Simulation summary

r2SCAN gives luzonite-type Ga3AlAs4 a lattice parameter a of 5.670 angstrom, a ρ of 4.881 g cm⁻³, an average nearest-neighbour interatomic distance of 2.454 angstrom, a minimum first-shell coordination distance d_min of Ga of 2.456 angstrom and a longest Ga bond length in the first coordination shell of 2.456 angstrom.

r2SCAN predicts that Al5PAs2Sb2 (R3m) has a volume per atom of 25 A^3/atom.

PBEsol predicts that a sheet of SnAsSe has an E_form of -0.1 eV per atom.

PBE0@PBE predicts that PbSn5C6 (P3m1) has a computed lowest direct band-gap energy E_dir of 1.751 eV.

r2SCAN predicts that Ba2Ni7F18 (P-1) has a max. atomic spin moment m_s of 1.750 μ_B.

r2SCAN predicts that In2AlSb3 (C222_1) (in the Ga2AlSb3 lattice) has an average nearest-neighbour interatomic distance of 2.614 angstrom and an average In-site bond length (4 nearest neighbors) of 2.716 angstrom.

r²SCAN+D3(BJ)-ATM gives Sn3ZnO4 (Pmm2) (Pmm2 order with 45% unlike pairs) a volume per atom of 17 A^3/atom.

HSE06 gives chromium dibromide (C2/m) (at 3 GPa) (remark: not the ground state) a net spin moment of 1.3 Bohr magnetons per atom.

rSCAN predicts that Ti2Si3C5 (R3m) (biaxially strained by +2.4% in the (0001) plane) (remark: doubtful) has an effective mass of electrons of 0.78 m0.

HSE06 predicts that a 2D sheet of SnGeSe2 (uniaxially strained in-plane by +0.8%, normal to a shortest lattice vector) (remark: doubtful: the k-points may have missed a band edge, or a crossing of bands) has a computed band gap of 1.3 eV.

PBEsol predicts that RuFe (Cm) (biaxially strained by -0.5% in the (001) plane) (remark: doubtful) has a volume per atom of 12 A^3/atom.

PET-MAD-S 1.6 (machine-learned potential) gives MgZnO2 (P-4m2) (biaxially strained by +0.5% in the (001) plane) a strain-induced change in total energy of 0.188 meV atom⁻¹ and an average in-plane stress (σ_xx + σ_yy)/2 (tensile > 0) of 0.489 GPa.